Simulation summary

- Ga at an Ru site in a-Ru37Ta37N26, averaged over the different sites: r²SCAN (remark: not checked against measurements; a learned potential made the glass; only 2 sites gave a value) substitution energy (against bulk Ga and bulk Ru) -0.16 eV
- H substituting for one Mo atom at a depth of 4.6 Å in Mo(100), side-of-vacancy site for H, vacancy formation energy included: rev-vdW-DF2 (remark: this method missed its lab check on pure metals) substitution energy (H taken from gaseous ½ H2, Mo returned to solid Mo) 2.91 eV
- antimony replacing one silicon atom 2.3 Å beneath the tetragonal MoSi2(110) surface terminated by molybdenum and silicon: r2SCAN+rVV10 on rescaled rev-vdW-DF2 geometries (remark: the same calculation in rev-vdW-DF2 missed its lab check on pure metals) substitution energy (Sb taken from gaseous SbH3 minus 3/2 H2, Si returned to solid Si) 0.81 eV, segregation energy (from the like site 4.5 Å deep, negative if this site is favored) 0.00 eV
- Rh in place of one Si atom 0.4 Å below the Si-terminated ZrSi2(021) surface, axes c < a < b, Rh relaxes off the site: BEEF-vdW on rescaled rev-vdW-DF2 geometries (remark: the same calculation in rev-vdW-DF2 missed its lab check on pure metals) substitution energy (Rh taken from solid Rh, Si returned to solid Si) -1.08 eV, segregation energy (from the like site 5.3 Å deep, negative if this site is favored) -1.53 eV